Task: estimate the HSE06 result for Ag2SrSiS4 (space group I-42m).
Answer: energy of formation -0.99 eV per atom

Task: estimate the PBE result for Mn2Co (space group I4/mmm).
Answer: density 8.26 g/cm³, energy above competing phases 34 meV/atom, cohesive energy 4.30 eV/atom and states at Fermi level 0.89 per eV per atom